DFT results

With r2SCAN+rVV10, we obtain for Rb<sub>2</sub>KAmCl<sub>6</sub> [R-3m, No. 166] a modulus of the potassium nuclear quadrupole coupling e²Qq/h of 2.51 MHz, a max. NQR freq. (K) of 1.26 MHz, an electric field gradient V<sub>zz</sub> at Cl of 2.41 ×10²¹ V/m², a Cl-site field-gradient asymmetry parameter of 0.32, a modulus of the chlorine nuclear quadrupole coupling e²Qq/h of 4.76 MHz and a max. NQR freq. (Cl) of 2.42 MHz.

With r2SCAN+U, we obtain for nickel dinitrate [Pa-3, No. 205] a distance to the convex hull of 0.0 meV/atom and a density ρ of 2.98 g/cc.

Calculations on Sr2LaSi6 [P6/mmm] with r2SCAN meta-GGA yield a wavelength of the dip in R(λ) of 460 nm and a reflectivity at the dip of 36 %.

With r2SCAN meta-GGA, we obtain for Ce<sub>6</sub>PuMg<sub>2</sub> [C2/m, No. 12] an electric field gradient V<sub>zz</sub> at Mg of -0.20 ×10²¹ V/m², a Mg-site field-gradient asymmetry parameter of 0.95, a modulus of the magnesium nuclear quadrupole coupling e²Qq/h of 0.975 MHz and a max. NQR freq. (Mg) of 0.260 MHz.

With r2SCAN meta-GGA, we obtain for CaCu<sub>4</sub>Zn [F-43m, No. 216] (remark: metallic, and in good metals electrons carry most of the heat) a K/G of 3.48, a longitudinal elastic wave velocity (v<sub>l</sub>) of 4.43 km s⁻¹, a v<sub>t</sub> of 2.02 km s⁻¹, an average sound speed v<sub>avg</sub> of 2.27 km s⁻¹, a Debye temp. of 277 K and a minimal lattice thermal conductivity (k<sub>min</sub>) of 0.79 W m-1 K-1.

Calculations on WMo<sub>2</sub>Cr [P4mm, No. 99] with r2SCAN meta-GGA yield a DOS(E<sub>F</sub>) of 0.46 per eV per atom.

With HSE06 hybrid DFT, we obtain for TaPt<sub>2</sub>Se<sub>3</sub> [P2<sub>1</sub>/m, No. 11] a computed bandgap energy of 0.0 eV.

With r2SCAN meta-GGA, we obtain for Ta<sub>5</sub>Ru<sub>6</sub>In [P2/m, No. 10] an unscreened Drude ħω_p of 3.41 eV, a minimum unscreened plasma energy over polarizations of 2.66 eV, a lowest-energy plasmon of 23.08 eV, a solar absorptivity of the opaque material of 44 %, a fraction of daylight transmitted by a 10-nm-thick film of 16 % and a hyperbolic window width of 0.00 eV.

With r2SCAN meta-GGA, we obtain for Ba<sub>2</sub>Ir<sub>2</sub>Ga [C2/c, No. 15] a color coordinate L* of 75, a CIELAB a* of -1, a b* value of 2 and a C*<sub>ab</sub> of 2.

With r2SCAN + SOC, we obtain for Sr2Bi2Se5 [P-3m1] a spin splitting of the valence band of 0.00 meV, a valence-band spin-splitting strength α<sub>v</sub> of 0.00 eV Å, a conduction-band spin splitting of 0.00 meV and a conduction-band spin-splitting coefficient α of 0.00 eV Å.

With r2SCAN meta-GGA, we obtain for VO(SeO4) [C2/c] an average vanadium spin moment with its induced spin polarisation included of 1 μB.

With r2SCAN meta-GGA, we obtain for ScZr<sub>2</sub>Cu [Immm, No. 71] a hyperbolic window width of 0.00 eV and a mean imaginary dielectric constant ε₂ due to interband transitions at wavelengths of 800 to 2500 nm of 38.

With r2SCAN+U, we obtain for Mn3V(PO4)4 [Pm] a nearest-neighbour bond length d(P–O) of 1.50 angstrom, a nearest-neighbour bond length d(Mn–O) of 1.86 angstrom and a nearest-neighbour bond length d(V–O) of 1.93 angstrom.

With r2SCAN+rVV10, we obtain for BaAg<sub>2</sub>GeTe<sub>4</sub> [I222, No. 23] an electric field gradient V<sub>zz</sub> at Ag of -12.2 ×10²¹ V/m², an Ag-site field-gradient asymmetry parameter of 0.31, an electric field gradient V<sub>zz</sub> at Ba of -2.07 ×10²¹ V/m², a Ba-site field-gradient asymmetry parameter of 0.14, a modulus of the barium nuclear quadrupole coupling e²Qq/h of 11.8 MHz and a max. NQR freq. (Ba) of 5.92 MHz.

With r2SCAN meta-GGA, we obtain for RbAcSiO<sub>4</sub> [P2<sub>1</sub>/m, No. 11] a computed bandgap energy of 4.8 eV.

With r2SCAN meta-GGA, we obtain for Na<sub>3</sub>AcO<sub>3</sub> [Pm-3m, No. 221] a cell volume per atom of 18 Å³/atom.